Relaxed structures from a DFT study of the gas-phase ligand exchange Mo(CH2CHCH2)Cp(CO)2 + SiH2Cl2 → MoHCp(CO)2 + SiHCl2CH2CHCH2

They can include metastable forms and fragments. Learned potentials proposed many of the starting structures.

The products' complex (10 C, 2 Cl, 12 H, 1 Mo, 2 O and 1 Si atoms, singlet), relaxed in ωB97X-D3(BJ):
28
pbc="F F F"
Mo -0.565 -0.795 -0.406
C 2.483 1.265 0.532
H 3.208 0.69 -0.066
H 2.819 2.313 0.553
C 2.346 0.699 1.917
H 2.41 -0.394 2.001
C 2.098 1.415 3.017
H 1.973 0.933 3.991
H 2.012 2.506 2.98
C -2.668 0.181 -0.558
H -3.051 0.832 0.227
C -2.864 -1.226 -0.66
H -3.415 -1.848 0.044
C -2.21 -1.681 -1.836
H -2.175 -2.712 -2.188
C -1.605 -0.559 -2.472
H -1.039 -0.572 -3.402
C -1.892 0.598 -1.683
H -1.618 1.623 -1.928
C 0.633 -2.345 -0.69
O 1.329 -3.235 -0.882
C -0.552 -1.515 1.437
O -0.559 -1.908 2.514
Cl -0.228 2.867 0.368
Si 0.847 1.231 -0.373
H 1.023 -0.475 -0.99
H -0.022 0.226 0.867
Cl 1.282 1.886 -2.312
